Task: estimate the evGW0@r2SCAN result for arsenopyrite-type RhP2 (space group P21/c).
Answer: strong optical absorption onset E_onset at 10 μm⁻¹ 1.822 eV, 589 nm reflectivity 44.84 %, n(589 nm) 4.885, k (589 nm) 0.888, n(193 nm) 1.886 and k (193 nm) 2.523